Simulation summary

We ran r2SCAN on La2Pd2O5 [P42/m] and found that its strongest infrared line is 339 cm-1, its strongest infrared line's intensity is 1398 km/mol, its total infrared intensity is 5874 km/mol and its highest polar longitudinal frequency is 592 cm-1.